Computed values

lead zirconium titanium oxide (Pb<sub>2</sub>ZrTiO<sub>6</sub>) (R3m), indium-for-lead substitution, Wyckoff 3a site, 9-fold coordinated by O, mean neighbour distance 2.77 Å; DD-RSH-CAM (remark: a charge may not be stable; this method missed its lab check); (+1/0) charge transition level above the VBM: 2.30 eV; (+1/0) charge transition level below the CBM: 2.08 eV; (0/-1) charge transition level above the VBM: 2.36 eV; (0/-1) charge transition level below the CBM: 2.02 eV
pre-reaction complex of the gas-phase oxidative addition Ru(CO)<sub>3</sub> + CH<sub>3</sub>CH<sub>2</sub>I → Ru(C<sub>2</sub>H<sub>5</sub>)I(CO)<sub>3</sub>, singlet state; ωB97M-V//ωB97X-D3(BJ) (remark: not checked against measurements); H − H(separated reactants) at 298 K: -110.6 kJ/mol
intermediate in the aqueous cleavage of the Si-C bond of Si(OH)3-C≡CH (a cluster model of a low-k film, as made or after a plasma) by acid hydrolysis with H3O⁺, 3 further explicit waters, etchant at 1 mol/L, associative path; at this point: adduct; ωB97M-V/SMD//B3LYP-D4; Si–C(leaving group) Wiberg bond index: 0.69; intrinsic atomic orbital partial charge on the central silicon atom: 1.78 e; IAO partial charge of the leaving carbon atom: -0.47 e
HfO<sub>2</sub>/SiO<sub>2</sub> on strained Si<sub>0.75</sub>Ge<sub>0.25</sub>(001) with the in-plane lattice constant of Si, mean line of the regular Si atoms inside the amorphous SiO2 on the channel's lower face in a stack; PBEsol ΔSCF on HSE06 geometries (remark: one small model of the interface; the alloy is an ordered stand-in; includes this model's interface dipole); binding energy E<sub>b</sub> of silicon 2p electrons from the top of the Si<sub>0.75</sub>Ge<sub>0.25</sub> valence band, anchored to one experimental line: 103.44 eV
H-capped silicon (100)-(2×1) surface, one H on each atom of the dimers, reaction [C4H9O3P]H* + HfCl4 → [C4H9O3P]HfCl3* + HCl at a full inhibitor layer of butylphosphonic acid (bound by BuPO3H2 + H* → PC4H10O3* + H2; 5.1 per nm²), 1.18 nm² surface unit cell, gas-phase pressure of 10 Pa; transition-state theory on optB88-vdW//r2SCAN+rVV10 (remark: not checked against measurements; from a constrained structure, not a true saddle; the products lie above the transition state; with estimated vibrations); Arrhenius E<sub>a</sub> of the reaction from the adsorbed state at 250 °C: 1.99 eV; common logarithm of the forward reaction rate coefficient (per second, from the adsorbed state) at 250 °C: -7.0; log10 γ (γ = reaction probability per collision) at 250 °C: -19.8
substrate-free ZrO<sub>2</sub> film 8 cation layers thick, cut parallel to the (-101) plane of the monoclinic P21/c crystal, substitutional NH on O sites, 1 per side per 35 Å² cell; HSE06 on r2SCAN+rVV10 geometries (remark: not checked against measurements; sensitive to the arrangement of H); absolute electrostatic potential energy difference between the vacuum regions on either side of the slab: 0.00 eV; ionisation potential shift relative to the clean slab (measured from the bulk valence band maximum, averaged over the two faces): -0.33 eV
wurtzite ZnO with Mg on 33.3% of the cation sites, (0001) film at +3% biaxial strain, one quasi-random Zn32Mg16O48 cell; HSE06 on r2SCAN+rVV10 geometries (remark: this method missed its lab check); computed bandgap (counting any defect levels): 3.28 eV
amorphous In-Ga-Zn oxide (In:Ga:Zn = 3:1:2), H atom (neighbours In at 1.78 Å (which has 5 O), Zn at 1.82 Å (4 O); nearest O at 2.46 and 2.46 Å) at interstitial H (charge -1; as H on metal; nearest metals In at 1.8 Å, Zn at 1.8 Å, In at 2.8 Å, Zn at 2.8 Å and Zn at 3.0 Å); LAK on r2SCAN geometries (remark: such values missed their lab check, which had only other elements; a learned potential made the glass; usually not the lowest form at this charge; includes a lasting rearrangement of the glass); nuclear quadrupole coupling constant C_Q of ²H: 0.064 MHz; asymmetry parameter of the nuclear quadrupole interaction: 0.21